DFT (r2SCAN) run on Ti2CN (R-3m), F substituting for N, 1 in 7 finished: unit-cell parameter a = 3.036 Å, c lattice constant = 14.95 Å, average bond length at the dopant site (6 nearest neighbors) = 2.301 Å, relative change in volume per atom = 1.487 %
DFT (r2SCAN) run on high-temperature clinoenstatite (magnesium metasilicate) (C2/c, No. 15) finished: unit-cell parameter a = 10.06 Å, lattice constant b = 8.700 Å, c lattice constant = 5.304 Å, volumetric mass density = 3.110 g/cm³, mean nearest-neighbour distance = 1.695 Å, β (conventional cell) = 112.5 degrees; vs measured: MgSiO3 (enstatite, Pbca): density = 3.19 g/cm³ (initial density before shock)
DFT-PBE run on zinc silicon nitride (P3m1, No. 156) finished: unit-cell parameter a = 3.070 Å, c lattice constant = 5.266 Å
DFT-PBE run on FeMoPSb (Pm, No. 6), tungsten atom occupying a molybdenum lattice site (site 2 of 2), x_W = 12.5% finished: unit-cell parameter a = 6.071 Å, lattice constant b = 3.313 Å, c lattice constant = 6.261 Å, average bond length at the dopant site (9 nearest neighbors) = 2.699 Å, relative change in volume per atom = 0.056 %
DFT-PBE run on LaIr2As2 (P4/nmm) finished: unit-cell parameter a = 4.327 Å, c lattice constant = 10.14 Å, volumetric mass density = 11.78 g/cm³, mean nearest-neighbour distance = 2.650 Å, minimum interatomic distance = 2.461 Å
DFT (r2SCAN) run on Mo3Si5C8 (P3m1), N substituting for C (site 4 of 8), 12.5% N finished: unit-cell parameter a = 3.060 Å, c lattice constant = 21.95 Å, average bond length at the dopant site (4 nearest neighbors) = 1.942 Å, relative change in volume per atom = -1.708 %
PBE+D3(BJ) run on WSSe (P-3m1, No. 164), biaxially strained by +1.5% in the ordered crystal's own (0001) plane finished: unit-cell parameter a = 3.264 Å, c lattice constant = 12.40 Å
DFT (r2SCAN) run on Hg4Te3Se (P-43m, No. 215), antimony atom occupying a tellurium lattice site, x_Sb = 8.33% finished: unit-cell parameter a = 6.475 Å, average bond length at the dopant site (4 nearest neighbors) = 2.721 Å, relative change in volume per atom = -0.434 %
DFT (r2SCAN) run on Sc3AlN4 (C2/m), Ti substituting for Sc (site 1 of 2), 16.7% Ti finished: unit-cell parameter a = 10.22 Å, lattice constant b = 3.079 Å, c lattice constant = 5.359 Å, average bond length at the dopant site (6 nearest neighbors) = 2.137 Å, relative change in volume per atom = -2.953 %
DFT (r2SCAN) run on Mg3Ti2O7 (Cmc21, No. 36) finished: unit-cell parameter a = 17.73 Å, lattice constant b = 5.130 Å, c lattice constant = 5.310 Å
DFT (r2SCAN) run on Rb2ZnNiCl6 (P-3, No. 147), potassium atom occupying a rubidium lattice site, 1-in-6 replacement finished: unit-cell parameter a = 6.989 Å, c lattice constant = 5.944 Å, average bond length at the dopant site (12 nearest neighbors) = 3.558 Å, relative change in volume per atom = -0.707 %
DFT-PBEsol run on Cu3Au-type MnNi3 finished: unit-cell parameter a = 3.505 Å; vs measured: a = 3.58 Å (cP4)